DFT results

N12 run on Ru₃IrGeSi₃ (space group R3, No. 146) finished: N(E) within ~0.2 eV of EF = 0.629 states/eV per atom
HSE run on Mg2Rh2P (space group P4/mbm) finished: N(E) within ~0.2 eV of EF = 0.341 states/eV per atom
DFT-LDA run on Pd₅SiAs (space group P4/mmm, No. 123) finished: average volume per atom = 14.6 Å³/atom
GGA-PBEsol run on Pd₅AuCu₂ (space group I4/mmm, No. 139) finished: elastic tensor component C33 = 231.0 GPa, elastic tensor component C44 = 83.50 GPa, νH = 0.370, longitudinal sound velocity vl (polycrystalline) = 4.577 km s⁻¹, polycrystalline transverse sound velocity = 2.078 km s⁻¹, Debye temperature from elastic constants = 288.5 K
MACE-MPA-0 (machine-learned potential) run on ZrNb3 (space group Fm-3m) finished: E_f = 0.07 eV/atom
r2SCAN+SOC run on AuNi3 (space group Pm-3m) finished: net magnetization = 0.49 μB per atom [experiment: Ni0.75Au0.25 (alloy, Fm-3m): saturation moment per atom 0.32 μB (quenched solid solution, from saturation magnetisation extrapolated to 0 K)]
r²SCAN run on Ta3Mo3Pt2 (space group R32) finished: polycrystalline transverse sound velocity = 2.653 km s⁻¹, Debye temperature from elastic constants = 348.2 K
rigid-ion Morse (force field) run on Ca₄Sc₆O₁₃ (space group I4̄3m, No. 217) finished: minimum optical phonon frequency ω_min at the Γ point (imaginary modes negative) = 40.03 1/cm
HSE run on K2TeS3 (space group Cc) finished: computed minimum vertical band gap = 3.303 eV
MEAM (force field) run on Cr₂Mn (space group Cmcm, No. 63), +1.6% (010) biaxial strain finished: strain-induced change in total energy = 5.604 meV per atom, avg. in-plane stress (+ = tension) = 4.538 GPa
PET-OMAD-S (machine-learned potential) run on B₂AsSb (space group P4̄m2, No. 115) finished: polycrystalline shear modulus in the Voigt-Reuss-Hill approximation = 83.04 GPa, aggregate Young's modulus Y (VRH) = 200.6 GPa, elastic tensor component C11 = 232.7 GPa, elastic tensor component C12 = 33.36 GPa, elastic tensor component C13 = 74.03 GPa, elastic tensor component C33 = 201.2 GPa
mBEEF run on ScNaTe₂ (space group R3m, No. 160) finished: E_f = -1.30 eV/atom
GGA-PBEsol run on CuMgPtSb (space group F4̄3m, No. 216) finished: E_f = -0.27 eV/atom
r²SCAN run on Co₂Si₃ (space group P3̄m1, No. 164) finished: N(E) within ~0.2 eV of EF = 0.294 states/eV per atom, ħω_p (directional average) = 3.203 eV, ωp (basal plane) = 3.249 eV, ωp ∥ c = 3.108 eV, ρ × λ (directional average) = 22.18 10⁻¹⁶ Ω m², resistivity–mean free path product in the basal plane = 22.70 10⁻¹⁶ Ω m²
PBEsol+SOC run on Fe₂Al₃Ga (space group C2, No. 5) finished: computed band gap = 0.18 eV
PBEsol+DMFT run on FeRh₂In (space group P4/mmm, No. 123), at a pressure of 12 GPa finished: largest lasting magnetic moment of any d shell in the paramagnetic regime = 2.953 μ_B, largest unscreened (instantaneous) d-shell local moment = 3.088 μ_B